| crystal | space group | case | method | remark | result |
|---|---|---|---|---|---|
| cubic In2O3 | - | N replacing O paired with an In vacancy defect, In site surrounded by 6 O atoms averaging 2.19 Å away, m_tot(q = +3) = 1 μB, m_tot(q = +2) = 0 μB | DD-r2SCAN | it has rearranged away from the named sites; one charge is never the lowest (negative U); the same atoms are lower as another defect; the host itself traps this carrier about as well | (3+/2+) level relative to the valence band maximum 0.84 eV; (3+/2+) level's depth below the conduction band minimum 2.68 eV |
| alpha-Al2O3 | R-3c | Re on Al's site, net spin 3 μB at charge +1 and 2 μB at charge 0 | HISS | this method missed its lab check | (+/0) level relative to the valence band maximum 5.34 eV; (+/0) level's depth below the conduction band minimum 4.11 eV |
| AlInP2 | #115 | Ta replacing Al | DD-RSH-CAM | spin-orbit coupling matters here, and is left out; less sure for a partly filled d or f shell | (2+/+) level relative to the valence band maximum 0.54 eV; (2+/+) level's depth below the conduction band minimum 1.83 eV; (+/0) level relative to the valence band maximum 1.14 eV; (+/0) level's depth below the conduction band minimum 1.23 eV; (0/-) level relative to the valence band maximum 2.26 eV; (0/-) level's depth below the conduction band minimum 0.12 eV |
| zincblende ZnS | #216 | Co replacing Zn, μ_tot(q = 0) = 3 μB, μ_tot(q = -1) = 2 μB | HISS | this method missed its lab check | (0/-) level relative to the valence band maximum 3.34 eV; (0/-) level's depth below the conduction band minimum 0.59 eV |
| ZrHfO4 | #7 | N replacing O paired with Ta replacing Hf, ordered phase of the alloy, minimum-energy defect configuration at each q | DD-r2SCAN | not checked against measurements | (0/-) level relative to the valence band maximum 5.39 eV; pressure dependence of the (0/-1) level above EV, d(ET − EV)/dP 20 meV/GPa; shift per unit pressure of the (0/-1) trap depth measured from the conduction band edge, EC − ET -7 meV/GPa |
| wurtzite GaN | P63mc | Al on Ga's site next to interstitial N, in its lowest form at each charge | r2SCAN | not checked against measurements | (0/-) level relative to the valence band maximum 1.85 eV; pressure dependence of the (0/-1) level above EV, d(ET − EV)/dP 2 meV/GPa; shift per unit pressure of the (0/-1) trap depth measured from the conduction band edge, EC − ET 33 meV/GPa |
| alpha-quartz SiO2 | #154 | S replacing O paired with Zr replacing Si, overall spin moment 1 μB when the defect charge is +3, 0 μB when it is +2, metastable arrangement when it is +3 | r2SCAN | it has rearranged away from the named sites; an unsure charge correction; one charge would lose its carrier to a band; this method missed its lab check | (3+/2+) level relative to the valence band maximum -0.67 eV; (3+/2+) level's depth below the conduction band minimum 7.28 eV |
| 4H-SiC | P63mc | Mg on Si's site next to interstitial F, in its lowest form at each charge | r2SCAN | the spin is unsure; not checked against measurements | (+/0) level relative to the valence band maximum 0.31 eV; pressure dependence of the (+1/0) level above EV, d(ET − EV)/dP 0 meV/GPa; shift per unit pressure of the (+1/0) trap depth measured from the conduction band edge, EC − ET 2 meV/GPa |